First-principles data

## tetragonal SrK2P4O12 in I-4, F-on-O substitution, 8g site at (0.11, 0.69, 0.04), under growth conditions most favorable to the defect
r2SCAN with HSE06 band edges results
defect formation energy of the +1 charge state for E_F at the valence band edge: -2.95 eV
defect formation energy of the 0 charge state for E_F at the valence band edge: 2.46 eV
defect formation energy of the -1 charge state for E_F at the valence band edge: 6.93 eV

## orthorhombic MgB2C2 in Cmce, Al-on-Mg substitution, position 8d, fractional coordinates 0.15, 0, 0, growth limit with the lowest E_form for this defect
r2SCAN with HSE06 band edges results
defect formation energy of the +1 charge state for E_F at the valence band edge: -0.47 eV
defect formation energy of the 0 charge state for E_F at the valence band edge: 1.37 eV

## tetragonal AlCd2AgS4 in I-42m, Al vacancy defect, in the growth limit that most favours this defect
r2SCAN with HSE06 band edges results
remark: further charges may be stable
defect formation energy of the +3 charge state for E_F at the valence band edge: 0.97 eV
defect formation energy of the +2 charge state for E_F at the valence band edge: 1.26 eV
defect formation energy of the +1 charge state for E_F at the valence band edge: 1.77 eV
defect formation energy of the 0 charge state for E_F at the valence band edge: 2.58 eV
defect formation energy of the -1 charge state for E_F at the valence band edge: 3.80 eV
defect formation energy of the -2 charge state for E_F at the valence band edge: 5.72 eV

## high-temperature WLa2O6, O vacancy defect, 2a position (0, 0.01, 0.54), optimal growth conditions for forming this defect
r2SCAN with HSE06 band edges results
remark: further charges may be stable
defect formation energy of the +2 charge state for E_F at the valence band edge: -6.10 eV
defect formation energy of the +1 charge state for E_F at the valence band edge: -2.85 eV